First-principles data

RbZnI$_3$ (rubidium zinc iodide) [#12], neutral native I interstitial (I$_{\mathrm{i}}$), 30-site supercell / TASK / net spin moment of the cell 1 μB / largest spin moment on one atom 0.422 μB